We ran DFT-r2SCAN on a Ga dangling bond (backed by two As and one O) with Si in place of the Ga near the interface of Al2O3 on Ga-terminated GaAs(001) (depth 0.5 Å in GaAs from interface 2, between its lower cation-terminated (001) face and Al2O3) (remark: one site in one model; one charge is only metastable; includes a wider rearrangement of the stack; the same calculation in HSE06 missed its lab check) and found that its transition level above valence band of GaAs (0/-1) is 2.04 eV and its transition level above valence band of GaAs (-1/-2) is 1.10 eV.